Calculated properties

## a-In–Ga–Zn–O with cation ratio In:Ga:Zn = 1:3:2, In atom (bonded to 5 O; 2.65 Å from the defect) at an O vacancy (charge +2; the missing O was bonded to 1 In and 2 Ga; nearest metals Ga at 2.2 Å, In at 2.6 Å, Ga at 3.0 Å, Zn at 3.4 Å and In at 3.5 Å)
r²SCAN results
remark: not checked against measurements; a learned potential made the glass; includes a lasting rearrangement of the glass; without the cell's charged background, about 0.2 eV higher per unit of positive charge; with the core hole its sign may differ
initial-state In 1s binding-energy shift (relative to its element's mean in the defect-free film): 0.54 eV
initial-state In 1s binding-energy shift (relative to the same atom without the defect): 0.24 eV

## a-WO<sub>3</sub> surface (4.1 OH nm⁻²) representing the native oxide of tungsten, reaction HfCp2Cl2 → Hf(C5H5)2Cl* + Cl* (HfCp2Cl2 = dichlorobis(cyclopentadienyl)hafnium), 1.46 nm² supercell
HSE06-D3(BJ)//r²SCAN+rVV10 results
remark: r2SCAN+rVV10 missed its lab check on barriers; a lower path may exist; one patch of a glass that a learned potential made
activation barrier (from the adsorbed state): 0.46 eV
transition-state energy (relative to the separated reactants): -0.78 eV

## one Ga atom on free-standing graphene with a six-atom hole (one ring) whose 6 rim atoms each carry one H
rev-vdW-DF2 on r²SCAN+rVV10 geometries results
remark: the same calculation in r2SCAN+rVV10 missed its lab check
binding energy (at its deepest site, against the free atom, positive if bound): 1.16 eV
energy relative to the free atom (at the transition state for passing through): 0.64 eV
energy relative to an adatom on the pristine sheet (at its deepest site): -0.14 eV
energy relative to an adatom on the pristine sheet (at the transition state for passing through): 1.66 eV

## interstitial H in amorphous In-Ga-Zn oxide (In:Ga:Zn = 1:1:2)
r²SCAN results
remark: a learned potential made the glass; not checked against measurements; some of its traps are shallow in r2SCAN, and may ionise in a larger cell
standard deviation over sites of the energy as a hydroxyl beside two trapped electrons less that as a hydride (charge -1): 0.32 eV

## orthorhombic nickel monosilicide (NiSi) in Pnma, Sb incorporated on the Si sublattice
r²SCAN + defect scattering theory results
remark: not checked against measurements
residual resistivity in the dilute limit (averaged over directions): 2.40 μΩ cm per at.%
residual resistivity in the dilute limit (along a): 2.46 μΩ cm per at.%
residual resistivity in the dilute limit (along b): 2.33 μΩ cm per at.%
residual resistivity in the dilute limit (along c): 2.41 μΩ cm per at.%

## amorphous In-Ga-Zn oxide (In:Ga:Zn = 2:2:1), O atom (bonded to 2 In and 1 Ga; 3.05 Å from the defect) at interstitial H (charge -1; as H on metal; nearest metals In at 1.9 Å, In at 2.0 Å, Ga at 2.6 Å, Ga at 3.1 Å and In at 3.1 Å)
r²SCAN results
remark: such values missed their lab check; a learned potential made the glass; usually not the lowest form at this charge
quadrupole coupling C_Q of ¹⁷O: 5.51 MHz
field-gradient asymmetry η: 0.47

## antipolar orthorhombic (Pbca) HfO<sub>2</sub> doped with 18.8 cat.% Nd, charge-compensated by oxygen vacancies on 4.69% of the O sites, stress-free, Hf<sub>26</sub>Nd<sub>6</sub>O<sub>61</sub> SQS supercell, one configuration
DFT-LDA results
remark: not checked against measurements; the polar phase is strongly distorted; the antipolar phase is strongly distorted
energy relative to the polar Pca21 phase: 0.6 meV per formula unit

## amorphous SiO<sub>2</sub> with 4.1 Si-CH<sub>3</sub> groups/nm², N atom (bonded to 3 C; one of 2 alike) of intact adsorbed 1,3-dimethylimidazol-2-ylidene, at a coverage of 0.69/nm²
PBEsol ΔSCF on r²SCAN+rVV10 geometries results
remark: not checked against measurements; one small patch, and a learned potential made the glass
core-level N 1s binding-energy shift (relative to N bonded to 3 C in gaseous IMe): 0.62 eV

## gas-phase reaction Ru(cyclo[CHCHCHCHN])(EtCp) + Si(OH)(OSiH3)3 → Ru(EtCp)(OH) + Si(OSiH3)3(cyclo[NCHCHCHCH]), second reactant: a molecular model of a lone silanol; surface modeled: silica
transition-state theory with Eckart tunneling on PBE0-D3(BJ)//ωB97X-D3(BJ) results
remark: not checked against measurements; in ωB97M-V at 300 °C it's limited by the products' separation, so only an upper bound
log10 of the rate constant in cm³ molecule⁻¹ s⁻¹ (100 °C, high-pressure limit): -38.6
log10 of the rate constant in cm³ molecule⁻¹ s⁻¹ (200 °C, high-pressure limit): -32.3
log10 of the rate constant in cm³ molecule⁻¹ s⁻¹ (300 °C, high-pressure limit): -28.2
log10 of the rate constant in cm³ molecule⁻¹ s⁻¹ (400 °C, high-pressure limit): -25.4

## free-standing (111) slab of monoclinic (P21/c) HfO<sub>2</sub> with 8 cation layers, clean slab with optimized in-plane lattice vectors, areas as cleaved
PBEsol on r²SCAN+rVV10 geometries results
remark: not checked against measurements
surface energy (mean of both faces): 1.37 J/m²
energy relative to the bulk monoclinic (P21/c) phase: 259.2 meV per cation
magnitude of the difference between its faces' vacuum levels: 0.00 eV

## gas-phase reaction MoO2Br2 + Si(NH2)(OSiH3)3 → MoO2(NHSi(OSiH3)3)Br + HBr, second reactant: a molecular model of an amino group on oxide; surface modeled: silicon oxynitride
PBE0-D3(BJ)//ωB97X-D3(BJ) results
remark: not checked against measurements
reaction enthalpy at 298 K: 28.3 kJ/mol

## GaAs in F-43m, in uniaxial strain normal to (111), lateral lattice held
r²SCAN results
remark: past the first instability in r2SCAN
stiffness of the softest long-wavelength acoustic wave (at 15% tensile strain): -6.8 GPa